DFT results

## ferroelectric o-phase (Pca21) Hf₀.₅Zr₀.₅O₂ (111) layer between two grounded Ru (0001) contacts, 6 cation planes thick, ordered alloy, hcp Ru strained to fit the film, abrupt single-domain model, polarization counted from cubic fluorite, with 1/2 O added for each outermost cation at its top interface, polarized away from the top interface, planes counted from the interface that the polarization points away from
r2SCAN+rVV10 results
remark: not checked against measurements
layer-projected DOS at the Fermi energy, cation layer 1: 0.019 per eV per cation
layer-projected DOS at the Fermi energy, cation layer 2: 0.00095 per eV per cation
layer-projected DOS at the Fermi energy, cation layer 3: 7e-05 per eV per cation
layer-projected DOS at the Fermi energy, cation layer 4: 0.00030 per eV per cation
layer-projected DOS at the Fermi energy, cation layer 5: 0.0056 per eV per cation
layer-projected DOS at the Fermi energy, cation layer 6: 0.12 per eV per cation

## short-circuited metal-insulator-metal stack (metal: Mo(110), insulator: wurtzite AlN(0001)), 12 cation planes thick, bcc Mo strained to fit the film, abrupt single-domain model, planes counted from the interface that the polarization points away from
r2SCAN+rVV10 results
remark: not checked against measurements
layer-projected DOS at the Fermi energy, cation layer 1: 0.0087 per eV per cation
layer-projected DOS at the Fermi energy, cation layer 2: 0.00066 per eV per cation
layer-projected DOS at the Fermi energy, cation layer 3: 6.7e-05 per eV per cation
layer-projected DOS at the Fermi energy, cation layer 4: 6.9e-06 per eV per cation
layer-projected DOS at the Fermi energy, cation layer 5: 6.3e-07 per eV per cation
layer-projected DOS at the Fermi energy, cation layer 6: 1.6e-07 per eV per cation

## ferroelectric o-phase (Pca21) Hf₀.₅Zr₀.₅O₂ (001) layer between two grounded V (110) contacts, 8 cation planes thick, ordered alloy, bcc V strained to fit the film, abrupt single-domain model, polarization counted from cubic fluorite, planes counted from the interface that the polarization points away from
r2SCAN+rVV10 results
remark: not checked against measurements
layer-projected DOS at the Fermi energy, cation layer 1: 0.14 per eV per cation
layer-projected DOS at the Fermi energy, cation layer 2: 0.010 per eV per cation
layer-projected DOS at the Fermi energy, cation layer 3: 0.00087 per eV per cation
layer-projected DOS at the Fermi energy, cation layer 4: 0.00014 per eV per cation
layer-projected DOS at the Fermi energy, cation layer 5: 0.00045 per eV per cation
layer-projected DOS at the Fermi energy, cation layer 6: 0.0044 per eV per cation

## a shorted capacitor of polar (Pca21) HfO2 (001) between Ni-ended NiSi2(001) electrodes, 8 cation planes thick, fluorite-type NiSi2 strained to fit the film, abrupt single-domain model, polarization counted from cubic fluorite, planes counted from the interface that the polarization points away from
r2SCAN+rVV10 results
remark: not checked against measurements; the electrode is strained by up to 6.7%
layer-projected DOS at the Fermi energy, cation layer 1: 0.044 per eV per cation
layer-projected DOS at the Fermi energy, cation layer 2: 0.0027 per eV per cation
layer-projected DOS at the Fermi energy, cation layer 3: 0.00014 per eV per cation
layer-projected DOS at the Fermi energy, cation layer 4: 1.3e-05 per eV per cation
layer-projected DOS at the Fermi energy, cation layer 5: 2.6e-05 per eV per cation
layer-projected DOS at the Fermi energy, cation layer 6: 0.00036 per eV per cation

## P4mm BaTiO₃(001) slab between two RuO₂-terminated SrRuO₃(001) electrodes held at the same potential, 17 cation planes thick, ending in BaO, cubic perovskite SrRuO3 strained to fit the film, abrupt single-domain model, with La in place of all the outermost cations at its top interface, polarized away from the top interface, planes counted from the interface that the polarization points away from
r2SCAN+rVV10 results
remark: not checked against measurements
layer-projected DOS at the Fermi energy, cation layer 1: 0.075 per eV per cation
layer-projected DOS at the Fermi energy, cation layer 2: 0.056 per eV per cation
layer-projected DOS at the Fermi energy, cation layer 3: 0.00094 per eV per cation
layer-projected DOS at the Fermi energy, cation layer 4: 0.0030 per eV per cation
layer-projected DOS at the Fermi energy, cation layer 5: 4.1e-05 per eV per cation
layer-projected DOS at the Fermi energy, cation layer 6: 0.00020 per eV per cation

## FE PbZr₀.₅Ti₀.₅O₃ (tetragonal, P4mm, (001) orientation) between the O-terminated (101) faces of two RuO₂ electrodes shorted together, 11 cation planes thick, ending in PbO, ordered alloy, rutile RuO2 strained to fit the film, single domain, planes counted from the interface that the polarization points away from
r2SCAN+rVV10 results
remark: not checked against measurements; the electrode is strained by up to 5.5%; an interface reacted
layer-projected DOS at the Fermi energy, cation layer 1: 0.094 per eV per cation
layer-projected DOS at the Fermi energy, cation layer 2: 0.0083 per eV per cation
layer-projected DOS at the Fermi energy, cation layer 3: 0.0020 per eV per cation
layer-projected DOS at the Fermi energy, cation layer 4: 0.00032 per eV per cation
layer-projected DOS at the Fermi energy, cation layer 5: 0.00011 per eV per cation
layer-projected DOS at the Fermi energy, cation layer 6: 1.7e-05 per eV per cation

## P4mm KNbO₃(001) slab between two NiO₂-terminated LaNiO₃(001) electrodes held at the same potential, 17 cation planes thick, ending in KO, cubic perovskite LaNiO3 strained to fit the film, abrupt single-domain model, planes counted from the interface that the polarization points away from
r2SCAN+rVV10 results
remark: not checked against measurements
layer-projected DOS at the Fermi energy, cation layer 1: 0.013 per eV per cation
layer-projected DOS at the Fermi energy, cation layer 2: 0.014 per eV per cation
layer-projected DOS at the Fermi energy, cation layer 3: 0.0081 per eV per cation
layer-projected DOS at the Fermi energy, cation layer 4: 0.0028 per eV per cation
layer-projected DOS at the Fermi energy, cation layer 5: 0.0037 per eV per cation
layer-projected DOS at the Fermi energy, cation layer 6: 0.00083 per eV per cation